| formula | symmetry | system | method | remark | result |
|---|---|---|---|---|---|
| SrCr4Se8 | R-3m | Nb substituting for Cr (site 1 of 2), 1 in 8 | PBEsol | - | density of states within about 0.4 eV of the Fermi level 0.432 states/eV per atom; spin polarisation near the Fermi level 57.25 %; net spin moment of the cell 19.04 μB; largest spin moment on one atom 2.720 μB |
| In3Ga3Se4Te2 | Cm | isolated sheet, 2 layers thick | r2SCAN+D3(BJ) | - | mean electron mass 0.16 electron masses |
| Ca4HfNb3N8 | R-3m | neutral Nb-on-Ca antisite (Nb_Ca) (site 1 of 2), periodic cell with 32 atoms | HSE06 | - | density of states within about 0.4 eV of the Fermi level 0.258 states/eV per atom |
| ScAgZn2 | F-43m | (110) surface, 9.0 Å film | r2SCAN | - | surface energy 1.24 J/m² |
| Mg2ZnS2Se | Cmc2_1 | Ga at the Zn position (Ga_Zn), 1 in every 8 substituted | PBEsol | doubtful | net spin moment of the cell 0.499 μB; largest spin moment on one atom 0.122 μB |
| Ca2IrB | R3m | neutral B vacancy, 28-atom cell | mBEEF | - | density of states within about 0.4 eV of the Fermi level 0.538 states/eV per atom |
| TaTi5C4Si2 | P-3m1 | Hf at the Ti position (Hf_Ti) (site 1 of 3), 1 in every 20 substituted | PBEsol | - | density of states within about 0.4 eV of the Fermi level 0.313 states/eV per atom |
| ScTaN2(11-20) | P6_3/mmc | 7.6 Å thick film | PBEsol | - | work function 3.57 eV |
| BaEu2Cu6Al3 | C2/m | - | r2SCAN | - | net moment 1.22 μB per atom |
| CaHgO2 | P63/mmc | La substituting for Ca, 1 in 8 | r2SCAN+D3(BJ) | - | calculated widest gap near the Fermi level 2.692 eV; calculated gap between filled and empty levels 0.000 eV |
| Ti5Ni7 | P-3m1 | - | MEAM (force field) | without LO-TO splitting | top optical phonon 379 cm⁻¹ |
| ZrTi2Ir2RhIn3 | Amm2 | - | r2SCAN | - | volume 17.5 Å³ per atom |